Simulation summary

- Sb substituting for W in amorphous W₂N, site average: r²SCAN (remark: not checked against measurements; a learned potential made the glass; only 2 sites gave a value; sites were chosen for an easy hop of the host's atom) binding energy to a neighbouring W vacancy (positive if they attract) 0.52 eV
- Bi substituting for W in amorphous Ta₄₀W₃₅Si₂₅, site average: PBEsol on r²SCAN geometries (remark: not checked against measurements; a learned potential made the glass; some hops differ from the host atom's; only 1 site gave a value; sites were chosen for an easy hop of the host's atom) binding energy to a neighbouring W vacancy (positive if they attract) 0.31 eV, activation energy of the vacancy hop relative to W's own (barrier difference less binding) -2.84 eV
- Zr substituting for W in amorphous W₅₀Si₂₀N₃₀, site average: r²SCAN (remark: not checked against measurements; a learned potential made the glass; some hops differ from the host atom's; sites were chosen for an easy hop of the host's atom) binding energy to a neighbouring W vacancy (positive if they attract) 0.81 eV
- Bi substituting for W in amorphous Ni₅₅W₄₅, site average: RPBE on r²SCAN geometries (remark: not checked against measurements; a learned potential made the glass; only 1 site gave a value; sites were chosen for an easy hop of the host's atom) binding energy to a neighbouring W vacancy (positive if they attract) 1.04 eV
- In on W's site in amorphous W39Si23N38, mean over sites: RPBE on r²SCAN geometries (remark: not checked against measurements; a learned potential made the glass; some hops differ from the host atom's; sites were chosen for an easy hop of the host's atom) binding energy to a neighbouring W vacancy (positive if they attract) 0.76 eV
- Bi substituting for W in amorphous W₂C, site average: r²SCAN (remark: not checked against measurements; a learned potential made the glass; some hops don't start from their lowest state; some hops differ from the host atom's; only 2 sites gave a value; sites were chosen for an easy hop of the host's atom) binding energy to a neighbouring W vacancy (positive if they attract) 0.39 eV, activation energy of the vacancy hop relative to W's own (barrier difference less binding) -1.16 eV